Formula & Space group & Method & Thermal expansion along c at 300 K by a learned potential [10⁻⁶/K] \\
\hline
Si$_{5}$As$_{2}$ & No. 63 & a learned potential, quasi-harmonic to first order, on a structure that the potential relaxed and DFT didn't & 3.6 \\
HfZr$_{2}$N$_{4}$ & No. 227 & a learned potential, quasi-harmonic to first order, on a structure that the potential relaxed and DFT didn't & 5.0 \\
Zr6PdAs2 & P-62m & a learned potential, quasi-harmonic to first order, on a structure that the potential relaxed and DFT didn't & 13.3 \\